Calculated properties

NiCsO2 (Cmcm, #63), spins ferromagnetic by MS1 => largest spin moment on one atom 0.618 μB
Fe2As2O7 (P21/c) by HSE06 hybrid DFT => largest spin moment on one atom 3.571 μB
LaCmBr3Cl3 (P-6, #174), +1.5% uniaxial strain along [11-20] by DFT (PBEsol) => largest spin moment on one atom 6.729 μB, energy relative to the unstrained cell 0.493 meV/atom, uniaxial stress, positive in tension 0.466 GPa
AgGdOS (P4/nmm, #129) by optB86b-vdW+U => largest spin moment on one atom 6.844 μB
Mn2MgO3 (C2/m, #12) by DFT (PBEsol) => largest spin moment on one atom 4.351 μB
ordered Sr0.5Ca2.5IrO6 (P1, #1) by HLE16 => largest spin moment on one atom 1.552 μB
SrRuFeO6 (P-31c), -1.5% biaxial strain in the (0001) plane by mBEEF => largest spin moment on one atom 2.422 μB
Ir4CoAl5 (P4/mmm), -1.2% biaxial strain in the (001) plane by r2SCAN meta-GGA (remark: doubtful: two programs disagree under PBEsol) => largest spin moment on one atom 0.891 μB
CdV4O10 (Amm2, #38), +0.75% uniaxial strain along [001] by HSE06 hybrid DFT => largest spin moment on one atom 0.777 μB
MnScCsI6 (P312, #149) by MGGAC => largest spin moment on one atom 4.516 μB
HoNaRbKF6 (F-43m, #216) by B3LYP => largest spin moment on one atom 3.921 μB
RuCs2Cl5Br (I4mm, #107), -0.75% uniaxial strain along [100] by HSE06 hybrid DFT => largest spin moment on one atom 1.655 μB
MnCa2Ge2O7 (P-42_1m, #113) by r2SCAN meta-GGA => largest spin moment on one atom 4.480 μB
Na2ScCrSe4 (P2/m), spins parallel by B1WC => largest spin moment on one atom 3.071 μB
Rb2CoF4 (I4/mmm), spins alternating (101) planes by DFT (PBEsol) => largest spin moment on one atom 2.572 μB, energy relative to the ferromagnetic start -11.07 meV per Co atom
GaCrF6 (P-3, #147) by vdW-DF2 => largest spin moment on one atom 2.775 μB